First-principles data

With PBEsol ΔSCF on r²SCAN+rVV10 geometries, we obtain for a surface Ta atom (bonded to 5 N, and to N of the adsorbate; 0.6 Å below the adsorbate-free surface's top heavy atom; one of 2 alike) beside intact adsorbed SiH(NMe2)3 on bare, distorted (100) surface of cubic TaN (0.65 nm⁻² coverage) (remark: its lab check passed, but had no case like this; the thin slab distorts; the surface is metastable, as it has a lower form; the slab is probably too thin, so it may be 0.4 eV off) a XPS chemical shift of Ta 4f7/2 from the substrate component of -0.28 eV.
Calculations on the oxidation of the Si–Ge bond in SiH(OH)2-GeH3 (a cluster model of SiGe) by aqueous H2O2 in the presence of HCl (3 more explicit waters, c(etchant) = 1 mol/L, etchant preassembled, oxidation in multiple steps) with r²SCAN-D4/SMD//B3LYP-D4 (remark: this method missed its lab check; the change with temperature is unreliable; ωB97M-V's barriers for Ge and SiGe are far above those from measured etch rates) yield a log₁₀(k_TST/s⁻¹) per bond (80 °C, [preassociated etchant] = 1 M) of 4.6.
With r²SCAN, we obtain for Si-doped anatase TiO2 (I41/amd) with 1.56% of the Ti sites substituted (4.6×10²⁰ cm⁻³) (periodically doped with neutral impurities, r2SCAN cell parameters from before doping, excluding SOC) (remark: the same calculation in HSE06 missed its lab check; other states lie between the host-like edges) a calculated energy gap change due to doping, between the band edges of host character of 0.008 eV.
Calculations on an α-In2Se3-type monolayer of In2Se2Te (Se-In-Se-In-Te from the bottom) (the polar form is the one with its fourfold metal below, in the reversed form with its fourfold metal above, on the polar form's lattice) with LDA (remark: not checked against measurements) yield a valence band edge E_v relative to the vacuum above the top surface of -5.158 eV and an E_CBM − E_vac (top side) of -3.832 eV.
Calculations on a surface O atom (bonded to 3 Hf, and to Ga of the adsorbate; 1.4 Å below the adsorbate-free surface's top heavy atom) beside the adsorbed product of the step O-H* + Ga(NMe2)3 → O-Ga(NMe2)2* + HNMe2 on hydroxylated m-HfO2(-111) slab with 2.3 singly coordinated and 2.3 bridge-bonded OH groups per nm² of surface (0.76 nm⁻² coverage) with HSE06 ΔSCF on r²SCAN+rVV10 geometries (remark: its lab check passed, but had no case like this; the product may have lower forms) yield an O 1s binding energy (referenced to the vacuum level of the adsorbate-free surface, calibrated to one measured line) of 535.24 eV and a XPS chemical shift of O 1s from the substrate component of 0.04 eV.
Calculations on an In vacancy with added 2 H near the interface of amorphous Al2O3 on bixbyite In2O3(001) (3.7 Å into the bixbyite In2O3 from interface 1) with HISS (remark: one site in one model; not checked against measurements) yield a ΔE_pass (vs. molecular H2, E_F at bixbyite In2O3 midgap, negative if exothermic) of -5.55 eV.
Calculations on an In atom (bonded to 5 O at 2.06 to 2.28 Å) in amorphous In-Ga-Zn oxide (In:Ga:Zn = 2:1:3) (defect-free, quenched sample 5) with HSE06 on r²SCAN geometries (remark: such values missed their lab check, which had only other elements; a learned potential made the glass) yield a C_Q (e²qQ/h) of ¹¹⁵In of -201 MHz.
Calculations on a surface W atom (bonded to H and 10 W, and to I of the adsorbate; 0.1 Å above the adsorbate-free surface's top heavy atom) beside reacted HI (split into I (on W) and H (on W)) on adsorbate-free W (110) facet (0.88 nm⁻² coverage) with r²SCAN on r²SCAN+rVV10 geometries (remark: other products may be lower) yield an atoms-in-molecules (AIM) charge on W in the ground state of 0.20 e and a Q_Bader of W (final state, incl. core-hole charge) of -0.37 e.